With BEEF-vdW, we obtain for SnAg2BeS4 (space group I-4) an effective mass of electrons of 0.19 m₀.

Calculations on PtCaH4 (space group Immm) with r2SCAN yield an effective mass of electrons of 0.27 m₀.

With r2SCAN, we obtain for TlLu2F7 (space group Cmmm) an effective mass of electrons of 0.95 m₀.

With GLLB-SC, we obtain for a freestanding sheet of Ga2TeS (space group C2/m) (2-layer) (remark: doubtful: the result may have an error that comes from the set-up or the analysis) an effective mass of electrons of 0.23 m₀.

Calculations on AgBi2O3F (space group P21/m) with PBEsol yield an effective mass of electrons of 0.89 m₀.

With rVV10, we obtain for a freestanding sheet of CaOBr (space group C2/m) (1L) (remark: doubtful) an effective mass of electrons of 0.89 m₀.

Calculations on a freestanding sheet of SiBiTe3 (space group R-3) (1L) with LDA yield an effective mass of electrons of 0.12 m₀.

With r2SCAN, we obtain for BiIr2AsS2 (space group P2_1) an effective mass of electrons of 0.64 m₀.

With AM05, we obtain for K2TeI4 (space group I4/mmm) an effective mass of electrons of 0.49 m₀.

With LDA, we obtain for Bi2ZnK2Cs2 (space group R-3m) an effective mass of electrons of 0.19 m₀.

With r2SCAN, we obtain for Ag2Al2SSe3 (space group C2) an effective mass of electrons of 0.18 m₀.

Calculations on CuAgNb2O6 (space group P21) with PBEsol (remark: doubtful) yield an effective mass of electrons of 0.86 m₀.

With PBEsol, we obtain for MgGa2SeSTe2 (space group P1) an effective mass of electrons of 0.18 m₀.

With LDA, we obtain for CaZrAsPO8 (space group Cm) an effective mass of electrons of 1.12 m₀.

Calculations on Sc5CuSe6S2 (space group R3m) with HSE06 (remark: doubtful: the result may have an error that comes from the set-up or the analysis) yield an effective mass of electrons of 0.57 m₀.

Calculations on AgNa2AsS4 (space group I-4) with r2SCAN yield an effective mass of electrons of 1.15 m₀.

With HSE06, we obtain for InSO3H (space group P-1) an effective mass of electrons of 0.74 m₀.

Calculations on Al2Ga3P4Sb (space group Cm) with r2SCAN yield an effective mass of electrons of 0.37 m₀.

Calculations on Pb2CsCl5 (space group Immm) with PBEsol yield an effective mass of electrons of 0.43 m₀.

With HSEsol, we obtain for CsNaPo (space group P4/nmm) an effective mass of electrons of 0.19 m₀.

With vdW-DF-cx, we obtain for Bi2TeSe3Cl8 (space group P1) (remark: doubtful) an effective mass of electrons of 3.78 m₀.

With LDA, we obtain for HgRbBr3 (space group C2/m) an effective mass of electrons of 0.38 m₀.

Calculations on Tl2BeGeTe4 (space group I-42m) with PBEsol yield an effective mass of electrons of 0.58 m₀.

Calculations on Al3BP3As (space group Pmm2) with PBEsol yield an effective mass of electrons of 0.39 m₀.

Calculations on palmierite-type Mo2PbK2O8 with vdW-DF (remark: doubtful) yield an effective mass of electrons of 1.43 m₀.

With PBEsol+D3(BJ), we obtain for ZnMgGeSiAs4 (space group I-4) (remark: doubtful) an effective mass of electrons of 0.40 m₀.

With PBEsol, we obtain for BaSn2O3 (space group Imma) an effective mass of electrons of 0.24 m₀.

With r2SCAN, we obtain for Be2CdSe2S (space group Cc) an effective mass of electrons of 0.26 m₀.

With LDA, we obtain for Zn2MgS2Te (space group Imm2) an effective mass of electrons of 0.15 m₀.

With r2SCAN, we obtain for NbYSe4 (space group I4_1/a) an effective mass of electrons of 1.05 m₀.

With SCAN, we obtain for In2Ga2S3Se (space group Cm) an effective mass of electrons of 0.19 m₀.

With r2SCAN+D3(BJ), we obtain for a freestanding sheet of MoWSSe3 (space group P2_1/m) (1L) an effective mass of electrons of 0.42 m₀.